With r2SCAN on HSE06 geometries, we obtain for a defect pair of a carbon atom occupying an oxygen lattice site and a barium atom occupying a hafnium lattice site (CO–BaHf) in monoclinic HfO<sub>2</sub> [P2<sub>1</sub>/c, #14] (charge +1, spin 1/2, on the O site with 3 Hf at a mean 2.08 Å, about C1 symmetry, nucleus: O with 1 C at 1.40 Å and 3 Hf at 2.23 to 2.40 Å, 1.4 Å from the atom with the most spin) (remark: this charge is never the stable one; in a test radical the isotropic part was over 25% off the all-electron value) a ¹⁷O isotropic hyperfine coupling constant of -27.9 MHz and an anisotropic ¹⁷O hyperfine coupling constant b (A∥ = a + 2b) of -16.9 MHz.

Calculations on an In atom (bonded to 5 O at 2.06 to 2.32 Å) (the lower in coupling of 2 such) in In-Ga-Zn oxide (amorphous, 3:2:1 metal atomic ratio) (quenched structure 7, no defects) with DFT (r2SCAN) (remark: such values missed their lab check, which had only other elements; a learned potential made the glass) yield a C_Q (e²qQ/h) of ¹¹⁵In of -344 MHz and an asymmetry parameter of the nuclear quadrupole interaction of 0.71.

With LAK on r2SCAN geometries, we obtain for AlAs (F-43m) with Cd on 6.25% of the Al sites (1.4×10²¹ cm⁻³) (periodic array of neutral dopants, at the undoped r2SCAN lattice, no spin-orbit coupling) (remark: not checked against measurements) an E<sub>VBM</sub> − E<sub>F</sub> of the pure host at equal hole concentration with a homogeneous compensating background charge of 0.230 eV.

Calculations on the aqueous cleavage of the Si-O bond of Si(OH)3-OGa(OH)2(H2O) (a cluster model of a silicate of Ga) by F⁻ (3 further explicit waters, etchant at 1 mol/L, an alternative to the lowest path found, associative path) with ωB97M-V/C-PCM//B3LYP-D4 (remark: this method missed its lab check; the metal has fewer neighbors than in many solids, so may react far more easily than its film; the metal may hold too few waters; forms with a further bridge, which can be much lower, were left out) yield a ΔG‡ at 25 °C (maximum rise in G from the reactants or any prior minimum) of 72.9 kJ mol⁻¹.

With binary-encounter-Bethe (BEB) theory on Hartree-Fock orbitals with an ωB97M-V threshold, we obtain for gaseous NbF2Cl3 (name: trichlorodifluoroniobium) (remark: not checked against measurements) an ionization rate constant K<sub>iz</sub> for Maxwellian electrons at T<sub>e</sub> = 2 eV of 1.1e-16 m³/s.

With RPBE//rev-vdW-DF2, we obtain for the reaction Zr(CH3)2Cp2* + H* → Zr(CH3)Cp2* + CH4* on Al-terminated D023-ZrAl3(110) (remark: this method puts whole depositions too far uphill) a reaction energy for separately adsorbed reactants and products of -0.79 eV.

With hybrid DFT (HSE06), we obtain for a defect pair of a phosphorus atom occupying a nitrogen lattice site and a cadmium atom occupying a gallium lattice site (PN–CdGa) in GaN (charge-state-specific ground-state geometry) (remark: not checked against measurements) a change in defect formation energy at -1.5% volumetric strain under hydrostatic deformation, charge state 0 of 398 meV, a change in defect formation energy at +1.5% volumetric strain under hydrostatic deformation, charge state 0 of -388 meV, a change in defect formation energy at -2% biaxial strain in the (001) plane for charge state 0 of 692 meV, a change in defect formation energy at +2% biaxial strain in the (001) plane for charge state 0 of -717 meV, a ΔE<sub>form</sub> (-1% strain, uniaxial stress ∥ [100], q = 0, most stable orientation) of 85 meV and a ΔE<sub>form</sub> (+1% strain, uniaxial stress ∥ [100], q = 0, most stable orientation) of -177 meV.

With DFT (r2SCAN), we obtain for an O atom (bonded to 1 In and 3 Zn; 3.36 Å from the defect) at interstitial H (charge +1; as a hydroxyl; nearest metals Zn at 2.4 Å, Zn at 2.5 Å, Zn at 2.5 Å, In at 2.8 Å and Zn at 2.9 Å) in a-InZnO (In:Zn = 2:1) (remark: such values missed their lab check; a learned potential made the glass) a ¹⁷O C_Q of -1.41 MHz and an asymmetry parameter of the nuclear quadrupole interaction of 0.22.

Calculations on a Zn atom (bonded to 4 O; 3.39 Å from the defect) at interstitial H (charge -1; as H on metal; nearest metals Ga at 1.6 Å, In at 1.9 Å, Ga at 2.9 Å, In at 3.3 Å and Ga at 3.4 Å) in In-Ga-Zn oxide (amorphous, 2:3:1 metal atomic ratio) with DFT (r2SCAN) (remark: such values missed their lab check; a learned potential made the glass; usually not the lowest form at this charge; includes a lasting rearrangement of the glass) yield a ⁶⁷Zn quadrupole coupling C_Q (eQV_zz/h) of 10.0 MHz and an asymmetry parameter of the nuclear quadrupole interaction of 0.19.

Calculations on an O atom (bonded to 3 In and 1 Zn; 2.65 Å from the defect) at an O vacancy holding one H (charge -1; as H on metal; the missing O was bonded to 1 Ga and 2 Zn; nearest metals Zn at 1.6 Å, Ga at 1.6 Å, Zn at 2.6 Å, Zn at 2.7 Å and Zn at 3.4 Å) in In-Ga-Zn oxide (amorphous, 2:1:1 metal atomic ratio) with DFT (r2SCAN) (remark: not checked against measurements; a learned potential made the glass; it may ionize in a larger cell; metals trap two of the electrons, and in HSE06 such forms are almost never as stable as charge +1; without the cell's charged background, about 0.2 eV higher per unit of positive charge; with the core hole its sign may differ) yield an O 1s binding energy shift without final-state effects, relative to the O average in the defect-free film of -0.43 eV and an O 1s BE shift (initial state only, same atom, defective minus pristine) of -0.18 eV.

With transition-state theory on r2SCAN+rVV10, we obtain for the reaction Si-O + NH3 → Si-NH2 + H-O of one molecule with one Si-O bond in CaMgSi<sub>2</sub>O<sub>6</sub> in non-crystalline form (attack at Si with 4 O nearest neighbors, breaking a typical 1.68 Å bond to O, which has 2 Si and 1 Mg neighbors and bond angles of 96° and 126° with that bond) (remark: not checked against measurements; a learned potential made the glass; other bonds change too; includes the molecule's move from another atom, where it may react more easily; rough, as the saddle's unstable mode wasn't resolved; no tunnelling or back reaction) a log₁₀(k<sub>0</sub>/s⁻¹) at 25 °C, with the zero-point term absorbed into the prefactor k<sub>0</sub> of 14.8, a log₁₀(k<sub>0</sub>/s⁻¹) at 400 °C, with the zero-point term absorbed into the prefactor k<sub>0</sub> of 13.7 and a log₁₀(k<sub>0</sub>/s⁻¹) at 900 °C, with the zero-point term absorbed into the prefactor k<sub>0</sub> of 13.4.

Calculations on Co(CO)<sub>4</sub>_ad on the mixed Al–Co termination of CoAl(110) already covered by Co adatoms at an areal density of 17.6 nm⁻² (surface cell area 0.91 nm²) with RPBE//rev-vdW-DF2 (remark: the same calculation in rev-vdW-DF2 missed its lab check on clean surfaces; may include the slab's own magnetism; an adsorbed state may be short-lived; it may split as it lands) yield an E<sub>ads</sub> (negative if bound) of -2.06 eV.